{"compound": "Ni4Zr3Ge4", "space_group": "#71", "system": "+1.2% isotropic strain within the (001) plane", "method": "DFT (r2SCAN)", "cell volume per atom [Å3/atom]": 15.2}
{"compound": "Ni3Pd3Fe2", "space_group": "#6", "system": "+0.75% isotropic strain within the (001) plane", "method": "DFT-PBEsol", "magnetic moment [Bohr magnetons per atom]": 1.05}
{"compound": "Sr2MgO2I2", "space_group": "C2/m", "system": "+1% biaxial strain in the (001) plane", "method": "DFT-PBEsol", "cell volume per atom [Å3/atom]": 24.3}
{"compound": "Co9CrSc2", "space_group": "#123", "method": "DFT-PBEsol", "remark": "doubtful", "ΔEf [eV atom⁻¹]": -0.05}
{"compound": "Zr2HfCo2S8", "space_group": "#12", "method": "DFT-PBEsol", "ΔEf [eV atom⁻¹]": -1.16}
{"compound": "PbO2", "space_group": "#62", "method": "DFT (r2SCAN)", "d_max from Pb to its first coordination shell [Å]": 2.315}
{"compound": "CeAu4ZnGa", "space_group": "P42/mmc", "method": "PET-OMat-S (machine-learned potential)", "ΔEf [eV atom⁻¹]": -0.48}
{"compound": "TaTiVGe3", "space_group": "#44", "method": "WC", "computed E_gap [eV]": 0.00}